Calculations on gallium monophosphide (GaP) (space group P6_3mc) (WZ, [0001] tension, other σ_ij = 0) with r²SCAN yield a separation of the gallium–phosphorus neighbours most extended by the load at 12.5% applied tensile strain of 2.646 Å, a separation of the gallium–phosphorus neighbours most extended by the load at 15% applied tensile strain of 2.736 Å, a separation of the gallium–phosphorus neighbours most extended by the load at 16.2% applied tensile strain of 2.786 Å and a separation of the gallium–phosphorus neighbours most extended by the load at 17.5% applied tensile strain of 2.840 Å.